Simulation summary

| compound | space group | system | functional | remark | result |
|---|---|---|---|---|---|
| monoclinic hafnium dioxide | - | Li incorporated on the Hf sublattice, μ_tot(q = +2) = 3 μB, μ_tot(q = +1) = 2 μB | DD-r²SCAN | the same atoms are lower as another defect; the spin is unsure; such values missed their lab check | ħω_eff, charge state q = +2, along the +2/+1 configuration coordinate 26 meV; E_rel (q = +1, from the q = +2 geometry) 1.36 eV; dimensionless Huang–Rhys coupling constant S for the defect relaxing in charge state +1 from its charge +2 geometry 41; ħω_eff, charge state q = +1, along the +2/+1 configuration coordinate 29 meV; luminescence band width at 0 K for capture of an electron by the defect with charge +2 0.55 eV |
| gas-phase DEA pathway from TaCl4(NC4H8) to the fragment anion NC4H8⁻ and its neutral counterpart TaCl4 | - | ligand: pyrrolidino | ωB97M-V//ωB97X-D3(BJ) | not checked against measurements | 0 K thermochemical threshold energy 2.75 eV |
| Pd5Al3 | Pbam | - | r²SCAN+rVV10//rev-vdW-DF2 | not checked against measurements; counts from a falsely ferromagnetic state of an element | ΔGf(200 °C), harmonic approximation -0.847 eV atom⁻¹; ΔGf(300 °C), harmonic approximation -0.847 eV atom⁻¹; ΔGf(400 °C), harmonic approximation -0.846 eV atom⁻¹ |
| gaseous Co(C2Me2)(CO) | - | name: (2-butyne)(carbonyl)cobalt | ωB97M-V//ωB97X-D3(BJ) | not checked against measurements | adiabatic ionization energy (AIE) 5.91 eV |
| NH2/NH-terminated β-Si3N4(0001) (6.0 and 6.0 nm⁻², respectively) | - | etch step (*N)2SiF2 + Cl2(g) → (*N)SiClF2 + *NCl (Cl2 breaking the Si-N back bond; once the site has reacted with 1 HF; the site also has a dative bond to *NH2), A = 1.50 nm² per surface cell | ωB97M-V//r²SCAN+rVV10 | r2SCAN+rVV10 missed its lab check on barriers; a higher saddle may lie on the way; a lower path may exist | reaction barrier with respect to the adsorbed reactant 1.34 eV; transition state energy with respect to the separated reactants 1.15 eV; reverse barrier height referenced to an intermediate 1.29 eV; maximum energy climb along the reaction path, from any state to a later one 1.34 eV |
| bare Co(0001) surface | - | reaction MoCl5 → MoCl5* (between the inhibitors) at a full inhibitor layer of acetylacetone (enol) (bound by Hacac → C5H7O2* + ½ H2; 2.7 per nm²), 1.47 nm² surface unit cell, gas-phase pressure of 10 Pa | transition-state theory on r²SCAN+rVV10 | not checked against measurements; each molecule is taken to wait as the bound ion; from a constrained structure, not a true saddle; other bonds change too; the inhibitors move aside, over an unknown barrier; the top may be a constrained point on the way into the layer; with estimated vibrations | decadic logarithm of the reverse reaction rate constant, k in s⁻¹, at 400 °C 2.6 |
| Si adatom on Si-terminated W5Si3-type W5Si3(110) | - | lowest-energy surface reconstruction found within the (1×1) cell | PBEsol | the same calculation in r2SCAN missed its lab check on pure metals' adatoms | Em∥, migration barrier in the [001] direction 0.63 eV; diffusion activation energy Q = E_f + Em along [001], stoichiometric crystal at 300 °C 1.55 eV; migration energy barrier transverse to [001] 0.91 eV; sum of formation and migration energies for diffusion across [001], stoichiometric composition at 300 °C 1.84 eV |
| zincblende aluminium antimonide | - | Be incorporated on the Al sublattice, under the most favourable growth conditions for the dopant, Δμ_Be = 0 eV and Δμ_Al = -0.48 eV relative to the elemental phases | r²SCAN+rVV10 with HSE06 band edges | not checked against measurements | defect formation energy of the -1 charge state for EF at the valence band edge 0.97 eV; formation energy with the Fermi level at midgap 0.09 eV |